DFT results

Hf-substituted perovskite BaTiO₃ (4 Hf on Ti sites per 8 formula units), Cc (No. 9), one stress-free SQS cell, pseudocubic setting with a ≤ b ≤ c by DFT-LDA (remark: the same calculation in r2SCAN+rVV10 missed its lab check; the cell is polar, so this may be a frozen ferroelectric's response) -> frequency of the soft mode polarized along a 102 cm^-1, soft phonon frequency for polarization along b 147 cm^-1, frequency of the c-polarised soft phonon 147 cm^-1, ratio of the soft-mode dielectric strength to the ionic permittivity along a 0.18, soft-mode dielectric strength normalised to the sum over all polar phonons (E ∥ b) 0.20, fraction of the c-axis ionic permittivity due to the soft mode 0.20